Within SOGGA11, Ni6Co2CuIn6 in R-3 (remark: doubtful: it includes the strain energy of another functional's geometry) is found to have an alloy formation enthalpy from the P-3m1 parent compounds Ni2CuIn2 and Ni2CoIn2 of -1.952 meV atom⁻¹.